r2SCAN+U predicts that Cs2V2O5 [C2/m, #12] has a valence-band separation Ev1 − Ev2 within the VBM spin channel of 0.00 eV. r2SCAN+rVV10 predicts that La6MnBr10 [P-1, #2] has a valence-band separation Ev1 − Ev2 within the VBM spin channel of 0.03 eV. r2SCAN gives troilite (FeS) a valence-band separation Ev1 − Ev2 within the VBM spin channel of 0.00 eV. r2SCAN predicts that BaGeRuO5 [C2/c, #15] has a valence-band separation Ev1 − Ev2 within the VBM spin channel of 0.01 eV. r2SCAN+U predicts that BiFeO3 [R-3, #148] has a valence-band separation Ev1 − Ev2 within the VBM spin channel of 0.08 eV. r2SCAN+rVV10 gives Re2PCl13 [P21/m, #11] a valence-band separation Ev1 − Ev2 within the VBM spin channel of 0.00 eV. r2SCAN+rVV10 predicts that Cs3Fe2S4 [Pnma, #62] has a valence-band separation Ev1 − Ev2 within the VBM spin channel of 0.00 eV. r2SCAN+rVV10 gives Rb2Pa2NpSe6 [C2/m, #12] a valence-band separation Ev1 − Ev2 within the VBM spin channel of 0.04 eV. r2SCAN+U predicts that HgZnCoF6 [P-31c] has a valence-band separation Ev1 − Ev2 within the VBM spin channel of 0.00 eV. r2SCAN+U gives KCeP4O12 [P21, #4] a valence-band separation Ev1 − Ev2 within the VBM spin channel of 0.00 eV and a depth of the opposite-spin valence-band top below the VBM of 2.77 eV. r2SCAN+rVV10 predicts that Ba5Fe4S11 [Pmn21, #31] has a valence-band separation Ev1 − Ev2 within the VBM spin channel of 0.00 eV. r2SCAN+U predicts that Li2MnSn3O8 [R-3m] has a valence-band separation Ev1 − Ev2 within the VBM spin channel of 0.00 eV.